Calculated properties

* In2CO (P-6m2): GGA-PBEsol average volume per atom 15 Å^3/atom